Simulation summary

| compound | system | functional | remark | ⁶⁷Zn quadrupole coupling constant (C_Q) [MHz] |
|---|---|---|---|---|
| InGaZnO₄ in a low-density amorphous state at 5.53 g/cm³ | Zn atom (bonded to 4 O at 1.89 to 2.31 Å), pristine structure from quench run 4 | r²SCAN with semicore states | such values missed their lab check; a learned potential made the glass | 38.5 |